| compound | symmetry | case | method | remark | result |
|---|---|---|---|---|---|
| Cu5Sb | C2/m | - | hybrid DFT (HSE06) | - | density of electronic states g(E) within roughly 0.2 eV on either side of the Fermi level 0.192 states/eV per atom |
| GdScCu8Ga2 | P-4m2 | - | DFT-PBEsol | - | net spin moment 0.6 μB per atom |
| Pd5Au2Sb | I4/mmm | - | DFT-PBEsol | - | elastic stiffness coefficient c33 216.3 GPa; elastic stiffness coefficient c44 73.52 GPa; Poisson's ratio from the Hill-averaged bulk and shear moduli 0.387; polycrystalline longitudinal sound velocity 4.210 km/s; polycrystalline shear wave velocity 1.807 km/s; Debye temperature derived from elastic moduli 242.5 K |
| In3GaSe3S | Pm | 2D form, 1 monolayer | r²SCAN+D3(BJ) | - | energy of cleavage 0.3 J/m^2 |
| Ti2NbRu6Al3 | C2/m | neutral missing ruthenium atom (next to 4 Al, 2 Nb and 2 Ti), 24-atom host supercell | hybrid DFT (HSE06) | - | density of electronic states g(E) within roughly 0.4 eV on either side of the Fermi level 0.420 states/eV per atom |
| Sc2MnRh3 | P-3m1 | (11-20) face, 8.8 Å thick film | hybrid DFT (HSE06) | - | density of electronic states g(E) within roughly 0.2 eV on either side of the Fermi level 0.384 states/eV per atom; spin polarisation in the vicinity of the Fermi level -11.02 %; maximum spin magnetic moment on a single atom 4.439 Bohr magnetons |
| Zn2SSe | P1 | neutral missing sulfur atom (site 3 of 3), supercell size: 36 atoms, reference: pure elements | DFT-PBEsol | - | formation energy E_f 3.7 eV |
| half-Heusler YbPdBi | - | (110) face, 9.4 Å thick film | DFT (r2SCAN) | doubtful | density of electronic states g(E) within roughly 0.2 eV on either side of the Fermi level 5.096 states/eV per atom |
| CrVO4-type TlPO4 | - | cadmium at the thallium position, substitution level 1/6 | hybrid DFT (HSE06) | - | calculated largest Eg near the Fermi energy 2.613 eV; calculated HOMO-LUMO gap 0.000 eV |
| Co4PdNi | P-6m2 | neutral missing palladium atom, 54-atom host supercell | MVS | doubtful | net spin magnetisation per cell 75.65 Bohr magnetons |
| ZrAuAl2 | Cmcm | (010) face, 15.3 Å thick film | HISS | doubtful: it includes the strain energy of another functional's geometry | surface energy σ 1.8 J/m^2 |
| CsRhSe2 | P-3m1 | neutral rhodium self-interstitial, 36-atom host supercell | DFT (LDA) | doubtful | net spin magnetisation per cell 0.002 Bohr magnetons; maximum spin magnetic moment on a single atom 0.000 Bohr magnetons |
| MgScZnIn | F-43m | (110) face, 7.2 Å thick film | DFT (LDA) | - | density of electronic states g(E) within roughly 0.2 eV on either side of the Fermi level 0.615 states/eV per atom |
| Nb2Ni3Al | P6_3/mmc | - | MACE-MPA-0 (machine-learned potential) | - | elastic stiffness coefficient c44 60.56 GPa; maximum phonon frequency at Γ (simulation cell) 386.3 1/cm; Poisson's ratio from the Hill-averaged bulk and shear moduli 0.314; polycrystalline longitudinal sound velocity 5.880 km/s; polycrystalline shear wave velocity 3.062 km/s; Debye temperature derived from elastic moduli 427.4 K |
| MnCo4Ni4 | I4/mmm | - | PET-OMat-S (machine-learned potential) | - | E_form 0.0 eV/atom |
| Pd8AgTe2 | C2/m | (110) surface, 7.8 Å film | hybrid DFT (HSE06) | - | density of electronic states g(E) within roughly 0.2 eV on either side of the Fermi level 0.353 states/eV per atom |